Calculated properties

Crystal & Case & Functional & Remark & Formation energy of the charge state +1 defect from the hydrogen-passivated site [eV] & Formation energy of the charge state 0 defect from the hydrogen-passivated site [eV] & Formation energy of the charge state -1 defect from the hydrogen-passivated site [eV] \\
\hline
interface model 2 of SiO2 on Si(111) & Si dangling bond (backed by three Si, a centre of the Pb family) near the interface, depth 1.1 Å in Si at interface 2, E_F at the Si valence-band maximum, relative to isolated H2 molecules & r²SCAN & one site in one model; not checked against measurements & 1.23 & 1.12 & 1.86 \\